Simulation summary

Compound  Case  Theory  Remark  Calculated mean energy of the minority-spin Ga p level in the gap (above the valence band edge) [eV]  Calculated bottom of the minority-spin Ga p level in the gap (above the valence band edge) [eV]  Calculated top of the minority-spin Ga p level in the gap (above the valence band edge) [eV]  Filling of the minority-spin Ga p level in the gap [%]  Share on Ga of the minority-spin Ga p level in the gap [%]
4H-SiC (P63mc) with a substitutional Ga concentration of 1.3×10²¹/cm³ (2.78% of C lattice sites)  neutral dopant in a periodic supercell, hexagonal site with 4 Si neighbors, undoped r2SCAN lattice parameters, 3m site symmetry, without SOC  HSE06 on r2SCAN geometries  not checked against measurements; another form is close in energy, and other methods may prefer it; the valence band edge is ill-defined  0.76  0.64  0.810  100  32